Computed values

With r²SCAN, we obtain for wurtzite-type ZnO with Mg substituting 50% of the cations in c-axis-oriented columns (no applied stress or strain, modeled with a Zn24Mg24O48 cell) (remark: not checked against measurements) a thickness-extensional coupling factor squared, k_t² of 14.2 %.

With PBEsol ΔSCF on r²SCAN+rVV10 geometries, we obtain for a Ga atom (bonded to 3 Cl, and to 2 O of the surface) of intact adsorbed GaCl3 on bare amorphous InGaZnO4 (coverage 0.86 per nm²) (remark: its lab check passed, but had no case like this; one small patch, and a learned potential made the glass; partly dissociated, with a bond stretched by over 18%) a Ga 2p3/2 core-level shift with respect to the substrate line of 0.98 eV.

With HSE06-D3(BJ)//r²SCAN+rVV10, we obtain for the etch step (*N)3SiF + F2(g) → (*N)2SiF2 + *NF (F2 breaking the Si-N back bond) on amorphous Si3N4 with 4.3 F and 4.3 NH per nm² (at the Si that starts bonded to F at 1.58, N at 1.73, N at 1.77 and N at 1.80 Å, whose 1.80 Å bond breaks, 1.16 nm² cell) (remark: not checked against measurements; its edge-sharing tetrahedra may be unusually reactive; one patch of a glass that a learned potential made; one site of one small amorphous model; the surface is metastable, as it has a lower form) an E(product) − E(separated reactants) of -3.89 eV.

Calculations on the elementary step SiC* -> C* + Si* on the Ir(211) surface with RPBE//rev-vdW-DF2 (remark: not checked against measurements) yield a reaction energy for separately adsorbed reactants and products of -0.89 eV.

Calculations on gaseous AsCl2(NCO) (name: dichloro(isocyanato)arsine) with PBE0-D3(BJ)//ωB97X-D3(BJ) (remark: not checked against measurements) yield a vertical ionisation energy (VIE) of 10.86 eV, an AIE of 10.09 eV, a vertical electron affinity EA_v of 0.18 eV, an electron affinity E(optimized neutral) − E(optimized anion) of 1.90 eV and a negative-ion vertical detachment energy of 3.75 eV.

Calculations on the aqueous cleavage of the Si-Si bond of SiH3-SiH3 (a cluster model of silicon) by water (helped by H3PO4) (adduct-free direct pathway, 1 M etchant, 3 added explicit waters) with ωB97M-V/C-PCM//B3LYP-D4 (remark: this method missed its lab check; the change with temperature is unreliable) yield a log10 of the reaction rate per bond in 1/s from the Eyring equation at 80 °C with 1 M etchant of -11.0 and a log10 of the reaction rate per bond in 1/s from the Eyring equation at 160 °C with 1 M etchant of -8.3.

With optB88-vdW on rev-vdW-DF2 geometries, we obtain for an ordered monolayer of the carboxylic acid C13H23F3O2 (R-COOH → RCOO* + ½ H2, R = 12,12,12-trifluorododecyl) on bare Ru(0001) (3.97 molecules per nm², 1 per cell) (remark: not checked against measurements) a grafting energy per molecule from the vapour onto the ungrafted surface (favourable when negative) of -2.81 eV.

With r²SCAN, we obtain for the point defect Au_i in Ti2N (dititanium nitride) [P42/mnm] a local magnetic moment on Au of 0.0 Bohr magnetons, a trace of the relaxation volume tensor of 17.5 Å3, a closest Au-Ti contact of 2.37 Å and a closest Au-N contact of 2.68 Å.

With r²SCAN+rVV10, we obtain for the reaction acetone → C3H5O* + H* (as an enolate) on amorphous Al2O3 film surface with an areal OH density of 7.2/nm² (A = 1.11 nm² per cell) (remark: this method missed its lab check on barriers; a lower path may exist; includes a surface proton's move; one patch of a glass that a learned potential made; other bonds change too; the slab has a lower form) an activation barrier from the adsorbed state of 1.13 eV.

Calculations on the P–Ti pair (neutral atoms, isolated) (lowest potential curve found, separated-atom asymptote set to zero) with scalar-relativistic CCSD(T) (remark: not checked against measurements; less sure, as one determinant describes the pair poorly) yield an E_int at R = 1.6 Å of 2.526 eV and an E_int at R = 2 Å of -2.161 eV.

With r²SCAN-D4//ωB97X-D3(BJ), we obtain for gaseous GaMe(OH)2 (name: dihydroxo(methyl)gallium) (remark: not checked against measurements) a vertical ionisation energy (VIE) of 10.36 eV, an AIE of 9.80 eV, an electron affinity E(optimized neutral) − E(optimized anion) of 0.28 eV and a negative-ion vertical detachment energy of 1.22 eV.

With r²SCAN+rVV10, we obtain for the reaction O-H* + HfCp(OMe)3 → O-Hf(C5H5)(OMe)2* + MeOH (HfCp(OMe)3 = (cyclopentadienyl)trimethoxohafnium) at a full inhibitor layer of acetic acid (bound by AcOH + OH* → C2H3O2* + H2O; 3.4 per nm²) on amorphous SiO2 film surface with an areal OH density of 4.1/nm² (A = 1.45 nm² per cell) (remark: one patch of a glass that a learned potential made; the slab has a lower form) a Bader charge on the reacting H atom in the transition state of 0.66 e and a Bader charge on the reacting Hf atom in the transition state of 2.56 e.